We ran r2SCAN on a neutral molybdenum-site vacancy (next to 12 Fe, 3 Mo and 1 W) in trigonal ordered W$_{0.25}$Mo$_{0.75}$Fe$_{2}$ (P3m1, trigonal) (36-atom cell, chemical potentials of the pure elements) and found that its energy of formation is 3.41 eV.